Crystal  Symmetry  Method  Volume [Å³ per atom]
O7V3  #176  PBE+U  16
Ag2Cl4Zn  #11  r2SCAN meta-GGA  22